DFT results

crystal	symmetry	system	method	remark	result	observed
GaCoFeHf	F-43m, cubic	Sn<sub>Ga</sub> defect, 1-in-8 replacement	SCAN+rVV10	-	electronic DOS in a window of about ±0.4 eV centered on the Fermi energy 0.578 states/eV per atom	-
In<sub>4</sub>NAs<sub>2</sub>Sb	R3m, rhombohedral	neutral V<sub>In</sub> defect (next to 3 As and 1 Sb), 32-atom cell, chemical potentials of the pure elements	DFT-r2SCAN	-	formation enthalpy 2.56 eV	-
rock-salt CaO	Fm-3m	Sc substituting for Ca, 6.25% Sc	DFT-r2SCAN	doubtful: the moment doesn't fit the electron count, so bands are partly filled on this k-mesh	computed largest E<sub>g</sub> near the Fermi energy 4.031 eV; computed E<sub>gap</sub> (HOMO-LUMO) 0.000 eV	undoped CaO (NaCl type, Fm-3m): band gap 7.0 eV (approximate value)
NiPt<sub>2</sub>W	I4/mmm, tetragonal	(1 0 0) surface, 3.8 Å thick film	MGGAC	-	electronic DOS in a window of about ±0.2 eV centered on the Fermi energy 1.239 states/eV per atom	-
Ni<sub>4</sub>Pt<sub>5</sub>Fe<sub>4</sub>	I4/m, tetragonal	-	EAM (force field)	without LO-TO splitting	highest-frequency Γ mode without LO–TO splitting 273 cm⁻¹	-
In2Al3Sb5	I-4m2	Ge substituting for Sb (site 2 of 3), 1 in 15	DFT-r2SCAN	-	cell parameter a 4.438 Å; lattice parameter c 31.67 Å; average nearest-neighbor distance at the 4-coordinate dopant site 2.561 Å; change in average atomic volume -1.368 %	-
PtAg3Zn4	P4/mmm	(110) surface, 4.1 Å film	DFT-r2SCAN	-	mean nearest-neighbour distance 2.637 Å; film thickness (nucleus to nucleus) 2.474 Å; shortest interatomic distance 2.545 Å	-
In<sub>3</sub>AuTi<sub>4</sub>	P4/mmm, tetragonal	(1 1 0) surface, 4.2 Å thick film	DFT (LDA)	-	electronic DOS in a window of about ±0.2 eV centered on the Fermi energy 2.017 states/eV per atom	-
Ga<sub>2</sub>NP	Cm, monoclinic	neutral Ga<sub>P</sub> defect (site 2 of 2), cell size N<sub>atoms</sub> = 32	WC	-	computed E<sub>gap</sub> (HOMO-LUMO) 0.000 eV	-
SnCe	P6<sub>3</sub>/mmc, hexagonal	(10-10) surface, 7.5 Å thick film	DFT-HSE06	doubtful: it includes the strain energy of another functional's geometry	specific surface energy 0.63 J/m2	-
BaSrTl4O4	P2/m	-	rev-vdW-DF2	doubtful: it relaxed to a cell whose proportions differ from the given one's by over 8%	formation enthalpy -1.59 eV/atom	-
Fe<sub>8</sub>TaZrHf<sub>2</sub>	P3m1, trigonal	Y<sub>Hf</sub> defect (next to 12 Fe, 3 Hf and 1 Ta), 25% Y substitution	DFT-r2SCAN	-	electronic DOS in a window of about ±0.4 eV centered on the Fermi energy 0.583 states/eV per atom; spin polarization ratio near the Fermi energy 6.13 %; total spin moment m<sub>s</sub> of the cell 30.07 μB; highest spin magnetic moment among all atomic sites 2.596 μB	-